## monoclinic HfO2(010) sandwiched between TiN(001) electrodes, Hf atom (bonded to 4 O at 1.94 to 2.08 Å and 1 F at 2.06 Å; bonded to the added F; 3.4 Å into the monoclinic HfO2(010) from the electrode's outer plane) at interstitial F (2.0 Å into the monoclinic HfO2(010) from the electrode's outer plane) in a stack
PBEsol ΔSCF on r2SCAN geometries results
remark: atoms' shifts narrowly missed their lab check; one small model of the interface; the stack has a lower, rebuilt form; includes a wider rearrangement of the stack; atoms move off their sites; a final state screened by an electron from the metal, up to 1 eV under the poorly screened one; the oxide's binding energies are probably too high
Hf 4f core-level shift relative to the free HfF4 molecule (solid BE from EF, molecular BE from E_vac): -7.98 eV